DFT results

rutile-phase TiO₂ containing 1 In in place of Ti and 1 Cl in place of O per 16 formula units, lowest arrangement found, stress-free, space group Cm, the ideal rutile cell's axes a ≤ b by GGA-PBEsol (remark: not checked against measurements; the rutile cell can't hold a distortion that may lower it; the cell is polar, so this may be a frozen ferroelectric's response; undoped rutile TiO2 comes out much too soft; includes local shifts around the defects) → ionic polarization from formal charges 7.5 μC/cm²